Simulation summary

[HSE06 on r2SCAN geometries] InGaZnO4 (amorphous, quench rate = 270 K/ps), O atom (bonded to 1 In, 1 Ga and 2 Zn at 1.95 to 2.23 Å), defect-free, melt-quenched sample 4 (remark: such values missed their lab check; a learned potential made the glass): ¹⁷O quadrupolar coupling constant C_Q = 2.73 MHz